DFT results

transition-state theory on r²SCAN+rVV10 run on Si(100)-(2×1), with one H on each dimer atom, reaction Si-H* + Fe(iPr-amd)2 → Si-Fe(iPr-amd)* + HiPr-amd (ligand exchange on a hydrogen-ended surface; iPr-amd = N,N'-diisopropylacetamidinato), 1.18 nm² cell (remark: not checked against measurements; crowded by its periodic images; the products lie above the transition state) finished: log10 of the rate constant of crossing the barrier in s⁻¹ (from the adsorbed state, 100 °C) = 5.2, log10 of the rate constant of crossing the barrier in s⁻¹ (from the adsorbed state, 200 °C) = 6.8, log10 of the rate constant of crossing the barrier in s⁻¹ (from the adsorbed state, 300 °C) = 7.8, log10 of the rate constant of crossing the barrier in s⁻¹ (from the adsorbed state, 400 °C) = 8.5
rev-vdW-DF2 run on iPr-amd adsorbed on Al-terminated Ni2Al3(10-11), iPr-amd: N,N'-diisopropylacetamidinate (remark: this method missed its lab check) finished: formation energy (against CH4(g), NH3(g) and H2(g)) = 4.22 eV
RPBE//rev-vdW-DF2 run on reaction Co(iPr-amd)* + O* → Co* + CH3CH(CH3)NC(CH3)(O)NCH(CH3)CH3* on Co(0001), iPr-amd: N,N'-diisopropylacetamidinate (remark: the path's real top is probably higher; only an estimate, as no saddle converged) finished: activation barrier from the separately adsorbed reactants = 2.33 eV
DFT-PBEsol run on diffusive transport of zinc in the bulk of copper (remark: the same calculation in r2SCAN missed its lab check) finished: migration barrier of the pair of substitutional Zn and a vacancy on Cu sites = 0.82 eV
r²SCAN molecular dynamics run on InGaZnO4, recoiling O atom, layered, Ga/Zn-ordered structure, axes b < a < c, bonded to 3 In and 1 Zn, 182-atom cell at 0 K, kicked about 3° off [100], 60° from pointing at a bonded neighbour, on a line that passes 0.9 Å from the In atom 3.9 Å ahead, one trajectory after a recoil of 14.3 eV finished: number of vacant Ga sites left = 0.00, number of vacant In sites left = 0.00, number of vacant O sites left = 1, number of vacant Zn sites left = 0.00, number of atoms left out of place (interstitial, shifted or on another element's site) = 2, number of atoms that took a like atom's site = 0.00
ωB97M-V/SMD//B3LYP-D4 run on the transition state in the aqueous cleavage of the Ga-N bond of GaF2(H2O)-NHGa(OH)2(H2O) (a cluster model of GaN) by water, 3 further explicit waters, in pure water, hydrolysis; at this point: Ga-N breaks finished: Ga-N Wiberg bond order (bond to the leaving group) = 0.09, intrinsic atomic orbital charge on the central Ga = 1.43 e, intrinsic atomic orbital charge on the leaving N = -0.99 e
ωB97X-D3(BJ) run on the gas-phase protolysis WOCl4 + PH3 → WO(PH2)Cl3 + HCl finished: activation entropy at 298 K and 1 bar (from separated reactants, singlet path) = -151.9 J/(mol K), zero-point contribution to the activation enthalpy (from separated reactants, singlet path) = -0.9 kJ/mol
DD-PBE0 on HSE06 geometries run on monoclinic HfO2 in P21/c, La on Hf's site next to interstitial Cu, charge +1, spin 1/2, about C1 symmetry, nucleus: O with 1 Cu at 1.91 Å, 2 Hf at 2.14 to 2.15 Å and 1 La at 2.42 Å, 1.91 Å from the atom with the most spin (remark: the sign means little, as η is near 1) finished: quadrupole coupling eQVzz/h of ¹⁷O = 4.31 MHz
r²SCAN+rVV10 run on adsorbate-free (10-10) surface of wurtzite-type ZnO, reaction ZrCp(NMe2)3 → Zr(C5H5)(NMe2)2* + NMe2* (dissociative adsorption), 1.34 nm² slab cell (remark: not checked against measurements) finished: adsorption energy before reaction (negative if bound) = -3.15 eV, reaction energy (from the separated reactants to the product) = -3.36 eV, reaction energy (from the separated reactants to the product, at the best site found) = -4.12 eV
DFT-HSE06 run on 4H-SiC, (S_C + B_Si) complex, 4H polytype, charge 0, spin 1/2, on the hexagonal site of C and the hexagonal site of Si, about Cs symmetry, nucleus: Si with 4 C at 1.88 to 1.89 Å, 3.1 Å from the atom with the most spin, mean of 2 alike (remark: the cell is far too small for this state; sensitive to the k-mesh; rough, as it's sensitive to the k-mesh; the isotropic part lacks core polarization) finished: isotropic ²⁹Si hyperfine coupling a = -25.5 MHz, axial ²⁹Si hyperfine coupling b (A∥ = a + 2b) = -1.44 MHz
HSE06-D3(BJ)//r²SCAN+rVV10 run on ScF3(100) slab at its fivefold-coordinated site, ligand transfer F* + TiCl4 → Cl* + TiFCl3, which hands Cl to a top Sc atom (originally bonded to 5 F), lateral cell area of 1.62 nm² (remark: r2SCAN+rVV10 missed its lab check on barriers; a higher saddle may lie on the way; a lower path may exist; a more strongly bound state lies off this path) finished: overall barrier (largest rise from any state to a later one, desorption included) = 1.50 eV
rev-vdW-DF2 run on Mo(C6H6) adsorbed on the (110) facet of tetragonal-phase MoSi2 terminated by molybdenum and silicon finished: net Bader charge on the adsorbate = 0.19 e, work function change on adsorption (one adsorbate per 1.25 nm²) = -0.57 eV, highest harmonic wavenumber of the adsorbate = 3119 cm-1
r²SCAN+rVV10//rev-vdW-DF2 run on AlI3(ads) → AlI2(ads) + I(ads) on Al-terminated Al3Ta(110), CH3O-precovered at 8.6 nm⁻², simulation cell of 1.4 nm² in the surface plane (remark: the same calculation in rev-vdW-DF2 missed its lab check on clean surfaces' barriers; the layer has a lower arrangement that the search missed; the surface itself rearranges; only an estimate, as no saddle converged; it binds differently on the clean surface) finished: energy of the transition state less that on the clean surface, both relative to the gas = 2.78 eV
PBEsol + Kubo-Greenwood run on non-crystalline Ni2Si, liquid-quenched, ferromagnetic initialisation, clamped nuclei (remark: this method missed its lab check on glasses; a learned potential made the glass) finished: residual resistivity of one spin channel alone (spin parallel to the starting moments) = 250 μΩ cm, residual resistivity of one spin channel alone (spin antiparallel to the starting moments) = 250 μΩ cm
r²SCAN on r²SCAN+rVV10 geometries run on hydroxylated monoclinic ZrO2(-111) surface (4.5 bridging OH/nm²), surface O atom (bonded to 2 Zr, and to Hf of the adsorbate; 0.4 Å below the adsorbate-free surface's top heavy atom) beside the adsorbed product of the step O-H* + O-Hf(NEtMe)3* → (O)2Hf(NEtMe)2* + HNEtMe (earlier: Hf(NEtMe)4 binds at O-H and loses NEtMe as HNEtMe), 0.75 nm⁻² coverage (remark: the product may have lower forms) finished: Bader charge of O (ground state) = -1.28 e, Bader charge of O (with the core hole, counting its charge) = -0.79 e
DFT-HSE06 run on wurtzite BeO, W_Be center (remark: spin-orbit coupling matters here, and is left out; less sure for a partly filled d or f shell; the host's gap may be too narrow) finished: transition level above valence band (+1/0) = 5.66 eV, transition level below conduction band (+1/0) = 3.91 eV, transition level above valence band (0/-1) = 7.11 eV, transition level below conduction band (0/-1) = 2.45 eV, transition level above valence band (-1/-2) = 7.73 eV, transition level below conduction band (-1/-2) = 1.84 eV